Computed values

Ra2FeGeO6 (space group P21) by DFT (r2SCAN) -> largest atomic moment 2.73 μB, magnetisation 0.00 T, lead of parallel spins over the best other order -26 meV per magnetic atom
tetragonal Rh₂MnHf (space group P4/mmm, no. 123) by DFT (r2SCAN) -> largest atomic moment 4.14 μB, magnetisation 0.00 T, size of the spin polarisation at Fermi level 0.0 %, lead of parallel spins over the best other order -9 meV per magnetic atom
monoclinic trivanadium heptaoxide (space group Cm, no. 8) by DFT (r2SCAN) -> largest atomic moment 0.56 μB, magnetisation 0.00 T, lead of parallel spins over the best other order -4 meV per magnetic atom
RbNiCrF6 (space group Imma) by DFT (PBE) -> largest atomic moment 2.33 μB, magnetisation 0.08 T, lead of parallel spins over the best other order -23 meV per magnetic atom
tetragonal V₂AuF₃ (space group I4/mmm, no. 139) by r2SCAN+U -> largest atomic moment 2.05 μB, magnetisation 0.00 T, size of the spin polarisation at Fermi level 0.0 %, lead of parallel spins over the best other order -34 meV per magnetic atom
monoclinic TcO₅S (space group C2/c, no. 15) by hybrid DFT (HSE06) -> largest atomic moment 1.40 μB, magnetisation 0.00 T
monoclinic Ga₂MnKO₅ (space group C2/m, no. 12) by r2SCAN+U -> largest atomic moment 3.29 μB, magnetisation 0.00 T, lead of parallel spins over the best other order -23 meV per magnetic atom
orthorhombic molybdenum(III) bromide (space group Pmmn, no. 59) by r2SCAN+D4 -> largest atomic moment 1.89 μB, magnetisation 0.00 T